Computed values

When the magnesium-carbon pair (MgB–CN) in c-BN (charge +1, spin 1/2, about C1 symmetry, nucleus: B with 4 N at 1.52 to 1.58 Å, 1.52 Å from the atom with the most spin) is calculated with r2SCAN on HSE06 geometries (remark: probably depends on the cell's size; in a test radical the isotropic part was over 25% off the all-electron value), the isotropic component of the boron-11 hyperfine interaction is -13.8 MHz and the axial part b of the boron-11 hyperfine tensor (where A∥ = a + 2b) is 0.82 MHz.
When F migration toward the interior of rhodium at its stepped (211) surface (θ_F = 1.4 atoms/nm², lowest surface minimum → lowest subsurface minimum ≤ 2.15 Å deep) is calculated with BEEF-vdW on rescaled rev-vdW-DF2 geometries (remark: not checked against measurements; the saddle leads to a state with a displaced host atom), the E_a (overall, without ZPE) is 4.01 eV.
We ran DFT-HSE06 on a tantalum substitutional on gallium (TaGa) in AlAs₈Ga₇ (No. 216) (ordered alloy, Wyckoff position 4a, coordinated by 4 As at an average distance of 2.46 Å) (remark: spin-orbit coupling matters here, and is left out; less sure for a partly filled d or f shell; a charge may not be stable) and found that its trap level E_t − E_v (+1/+2) is 0.17 eV and its trap depth E_c − E_t (+1/+2) is 1.31 eV.
When interstitial H near the Al₂O₃/Al₀.₂₅Ga₀.₇₅N(0001) interface (N-face (0001̄) Al₀.₂₅Ga₀.₇₅N/amorphous Al₂O₃ interface 2, 4.6 Å on the a-Al₂O₃ side, bonded to 1 O in charge state +1, to 2 Al in charge state -1) is calculated with HISS (remark: one site in one model; its depth differs with its charge; the same calculation in HSE06 missed its lab check), the energy of the +1/-1 transition level relative to the valence-band edge of Al₀.₂₅Ga₀.₇₅N is 3.66 eV.
We ran harmonic transition-state theory on optB88-vdW//rev-vdW-DF2 on adsorbed HCl splitting into Cl* and H* on the Al/Ir-terminated IrAl (110) facet precovered with 7.8 Cl per nm² (surface cell area 1.02 nm²) (remark: the same calculation in rev-vdW-DF2 missed its lab check on clean surfaces' barriers; the barrier may be too high, as the path starts above the reactants' lowest state; the layer rearranges into a higher form than its reference, and a lower one may exist) and found that its log10 k_fwd (s⁻¹) at 200 °C is 2.8, its log10 k_fwd (s⁻¹) at 300 °C is 4.3, its log10 k_fwd (s⁻¹) at 400 °C is 5.3 and its log10 γ (reaction probability per gas-phase collision with the surface, no blocking by the layer, 300 °C) is -8.1.
We ran r2SCAN+rVV10 on a rearranged form of amorphous Si3N4 with F and NH, after adsorbing 5.2 HF per nm² (1.16 nm² cell) (remark: a rebuilt layer, which a real surface needn't reach; from a provisional projection; one patch of a glass that a learned potential made) and found that its average Si-N back-bond ICOHP before surface modification (bonds that stay intact, surface Si that receives 1 added F) is -7.86 eV and its final-state average ICOHP of the unbroken back bonds to N of surface Si atoms having 1 added F neighbors is -7.93 eV.
When an H atom (neighbours In at 1.76 Å (which has 4 O), Zn at 1.93 Å (3 O); nearest O at 2.67 and 2.92 Å) at an O vacancy holding one H (charge 0; as H on metal; the missing O was bonded to 1 In, 1 Ga and 1 Zn; nearest metals In at 2.1 Å, Zn at 2.1 Å, Ga at 3.0 Å, Ga at 3.5 Å and Zn at 3.7 Å) in amorphous InGaZnO4 of low density (4.75 g/cm³) is calculated with HSE06 on r2SCAN geometries (remark: a learned potential made the glass; this form is never the stable one in HSE06), the s-orbital spin population in the atom's PAW sphere is 0.001 electrons.
We ran DFT-HSE06 on the vacancy-titanium pair (VO–TiZr) in monoclinic O₂Zr (charge +1, spin 1/2, on the O site with 3 Zr at a mean 2.09 Å, about C1 symmetry, nucleus: O with 1 Ti at 1.95 Å and 2 Zr at 2.11 to 2.17 Å, 1.95 Å from the atom with the most spin) (remark: the sign means little, as η is near 1) and found that its ¹⁷O quadrupole coupling constant is -1.27 MHz and its η_Q is 0.95.
We ran PBEsol on r2SCAN geometries on Fe migration by the interstitial mechanism in W2N (I41/amd) (remark: not checked against measurements; the host's order may not be its lowest; a lower, disordered structure isn't counted) and found that its 3D migration barrier is 1.66 eV and its highest saddle-point energy along the Fe diffusion path relative to bulk Fe is 5.35 eV.
We ran DFT-PBEsol on a single Al adatom on bare GaAs(110) (remark: the same calculation in r2SCAN+rVV10 missed its lab check on metal adatoms) and found that its adatom adsorption energy E_ads (gas-phase atom as zero, negative if bound) is -2.522 eV.
When the reaction IrCp(CO)2* → Ir(cyclo[CCHCHCHCH])(CO)2* + H* on Ir(100) is calculated with harmonic transition-state theory on r2SCAN+rVV10//rev-vdW-DF2 (remark: the same calculation in rev-vdW-DF2 missed its lab check on barriers; it probably has a faster way to split), the log10 of the reactive sticking probability at 300 °C is 0.0.
When gaseous Co(CH3NC(CH2)NCH3)(Me-amd) (Me-amd: N,N'-dimethylacetamidinate) is calculated with ωB97M-V//ωB97X-D3(BJ) (remark: the singlet is spin-contaminated, so the true gap may be twice this; a ground state's spin is unsure), the energy of the singlet relative to the quintet is 23.2 kJ/mol.
When the sulfur-calcium pair (SN–CaAl) in w-AlN (charge +1, spin 1/2, about Cs symmetry, nucleus: S with 3 Al at 2.18 to 2.19 Å and 1 Ca at 2.47 Å, part of the defect, 3.52 Å from the atom with the most spin) is calculated with DFT-HSE06, the ³³S nuclear quadrupole coupling constant is 7.52 MHz, the η_Q is 0.09, the spin density integrated over the atom's Voronoi cell is 0.002 electrons and the p-projected spin magnetization within the atom's PAW sphere is 0.002 electrons.
When an O atom (bonded to 3 Al at 1.75 to 1.94 Å; 2.4 Å from the defect's centre; 3.0 Å into the amorphous Al2O3 from the electrode's outer plane) at an O vacancy (1.2 Å outside the electrode's outer plane) in a stack of Mo(110)/a-Al₂O₃/Mo(110) stack with 6.2 extra O atoms per nm² is calculated with LAK ΔSCF on r2SCAN geometries (remark: atoms' shifts narrowly missed their lab check; one small model of the interface; the stack has a lower, rebuilt form), the O 1s chemical shift relative to the same atom in the absence of the defect is -0.06 eV.
When gaseous SnF4(PH3) (name: tetrafluoro(phosphine)tin) is calculated with CCSD(T)//ωB97X-D3(BJ) (remark: not checked against measurements), the VIE is 12.11 eV, the adiabatic ionization energy (cation is a weakly bound complex of fragments) is 9.94 eV, the E(neutral) − E(anion) with both at the neutral equilibrium geometry is 0.62 eV, the AEA (anion consists of loosely bound fragments) is 2.00 eV and the anion vertical detachment energy (anion consists of loosely bound fragments) is 4.15 eV.
When a Mo atom (in Cl4Mo; bonded to 4 Cl, and to 4 Pd of the surface) of the adsorbed product of the step MoCl5 → MoCl4* + Cl* on clean Pd(111) (coverage = 0.95/nm2) is calculated with r2SCAN ΔSCF on r2SCAN+rVV10 geometries (remark: its lab check passed, but had no case like this; may be in another magnetic state; its calibration, in a metal, may not carry over; the product may have lower forms; may include a change of magnetic state; less sure for a transition metal in a compound), the Mo 3d5/2 core-level binding energy (CLBE, Fermi-level reference, aligned to one measured peak) is 228.36 eV.